DFT (r2SCAN) gives CsLaHg2Cd2 in P63/mmc a formation energy of -0.4 eV atom⁻¹.
DFT (r2SCAN) gives Ga-III (nonmagnetic calculation) a formation energy of 0.1 eV atom⁻¹.